First-principles data

When SrPb5Te6 (C2/m, no. 12) is calculated with PET-OMat-S (machine-learned potential), the incompressibility is 38 GPa. When MgCd2Cl6 (C2/m, no. 12) is calculated with GW (G₀W₀@PBE), the calculated VBM–CBM gap is 5.83 eV. We ran SevenNet-0 (machine-learned potential) on Ba3Nb2ZrO9 (P-3m1, no. 164) (remark: without LO-TO splitting) and found that its top zone-centre optical mode is 617 cm⁻¹. We ran DFT-HSE06 on Li2MnGeSe4 (I-42m, no. 121) (spins 120° spiral) and found that its total magnetic moment per atom is 0.00 Bohr magnetons per atom. We ran SOGGA on NbW2Mo4 (C2/m, no. 12) (at 12 GPa) and found that its calculated VBM–CBM gap is 0.00 eV. We ran PET-OMAD-S (machine-learned potential) on Ta2Zr2S6TeSe (Cm) and found that its atomic volume is 21.9 Å3/atom. When Nb2SnSe6 (C2/m) is calculated with DFT-HSE06, the N(E) within ~0.2 eV of EF is 0.367 states/eV per atom. We ran PET-OMAD-S (machine-learned potential) on YZn2Al (Cmcm, no. 63) and found that its incompressibility is 77 GPa.